Calculated properties

| Crystal | Symmetry | Method | Remark | Result |
|---|---|---|---|---|
| EuSbO2I | Cmcm | r2SCAN | - | ⟨V_Bader⟩(Eu) 19.8 Å³; ⟨V_Bader⟩(Sb) 19.5 Å³; ⟨V_Bader⟩(O) 14.1 Å³; ⟨V_Bader⟩(I) 41.9 Å³ |
| Mg3Pd2In2 | R-3m | r2SCAN | - | resistivity–mean free path product along the worst axis 36.9 ×10⁻¹⁶ Ω m² |
| Ba3CuIn | C2/m | r2SCAN | - | ωp 1.98 eV; Fermi velocity vF (rms) 3.08 ×10⁵ m/s; product of electrical resistivity ρ and carrier mean free path λ 44.7 ×10⁻¹⁶ Ω m²; min. plasma freq. 1.29 eV; maximum Drude plasma frequency 2.72 eV; best-axis ρλ 29.1 ×10⁻¹⁶ Ω m² |
| Sc8Te4Se3S | #166 | r2SCAN | - | ΔEf -1.59 eV/atom |
| Mg2In8Bi | #123 | r2SCAN | - | electronic density of states N(EF) with SO coupling 0.40 per eV per atom |
| LaCoGe | P4/nmm | r2SCAN | - | average Bader charge of La 1.29 e; average Bader charge of Co -0.27 e; average Bader charge of Ge -1.02 e |
| Cs6ScS4 | #186 | r²SCAN+rVV10 | - | interstitial electron count per f.u. 0.17 |
| Sc4Pd2In5 | P2/m | r2SCAN | - | minimum Sc–Pd interatomic distance 2.72 Å; minimum Pd–In interatomic distance 2.83 Å; nearest-neighbour spacing d(In–In) 3.00 Å |
| Sr3LaMn4O12 | #229 | r²SCAN+U | - | electronic DOS at the Fermi energy 0.095 per eV per atom |
| Tl2CoBr4 | P21/m | r²SCAN+U+rVV10 shifted to the HSE06 gap | - | static index of refraction (electronic only) 2.05; ε_inf 4.21; index of refraction at 589 nm 2.12; long-wavelength birefringence 0.080; birefringence value (Δn) at λ = 589 nm 0.090; Abbe's number 20 |
| SrLaY2S4 | #10 | r2SCAN | - | 5d orbital population per La atom (occupied states) 2.3; 4f orbital population per La atom (occupied states) 0.2; EF-referenced center of mass of the occupied La 4f partial DOS -2.54 eV; 4d orbital population per Y atom (occupied states) 2.1; 3p orbital population per S atom (occupied states) 4.8; EF-referenced center of mass of the occupied S 3p partial DOS -5.05 eV |
| tetragonal NbRu | - | r2SCAN | elastically unstable | theoretical density 10.2 g/cc |
| PtSn | #62 | r2SCAN | - | electronic DOS at the Fermi energy 0.22 per eV per atom |
| K2TeS3 | P21/c | r²SCAN+rVV10 | - | minimum Te–S interatomic distance 2.35 Å; minimum K–S interatomic distance 3.12 Å |
| ScMgPdSn | #216 | r2SCAN | - | electronic DOS at the Fermi energy 0.35 per eV per atom |
| RbKFe2P2 | #99 | r²SCAN+rVV10 | - | Fermi-level DOS projected onto Fe 3d orbitals (per eV per Fe atom) 1.02; Fermi-level DOS projected onto P 3p orbitals (per eV per P atom) 0.10 |